Calculated properties

1. Sn2CuAgS4 (Fmm2): DFT-HSE06 calculated bandgap 0.00 eV